a fit to the RPA's screening (on r²SCAN's bands) gives the tin tungsten oxide SnW2O8 in P2/c, monoclinic a screening wave vector of 1.40 Å⁻¹.
B3LYP predicts that Zn3BeS4 in R3m has a magnetic moment of 0.00 Bohr magnetons per atom.
HSE06 predicts that Ca2MgWO6 in P21/c has a theoretical lowest direct bandgap of 4.97 eV and a theoretical energy gap including spin-orbit interaction of 4.82 eV.
r²SCAN predicts that the sodium uranium oxide Na5UO5 in C2/m, monoclinic has an average volume per atom of 14.4 Å^3/atom.
Experimentally, BaBi2O6 (P-31m) has an optical gap of 1.93 eV (diffuse reflectance). DD-r²SCANH with spin-orbit coupling predicts that the barium bismuth oxide BaBi2O6 in P-31m, trigonal has a theoretical E_gap of 3.80 eV.
r²SCAN gives the barium gallium germanide BaGaGe in P63/mmc, hexagonal a r.m.s. velocity on the Fermi surface of 4.96 10⁵ m/s, a ħω_p,a of 3.57 eV, a Drude plasma frequency for E ∥ b of 3.57 eV and a plasma frequency along the c axis of 2.29 eV.
r²SCAN+rVV10 gives the rhodium selenide Rh2Se3 in Pbcn, orthorhombic a transport spin polarisation P_t (negative for minority spin) of 0.00 %, a r.m.s. velocity on the Fermi surface of 2.17 10⁵ m/s, a min. plasma freq. over all directions of 0.53 eV, a ρλ product of 289.6 10⁻¹⁶ Ω m², a minimum ρλ over the transport axes of 229.5 10⁻¹⁶ Ω m² and a product of bulk resistivity and mean free path along the least favourable axis of 406.7 10⁻¹⁶ Ω m².
HSE06 gives Ag1 As1 O2 in C2, monoclinic a theoretical E_gap of 3.64 eV.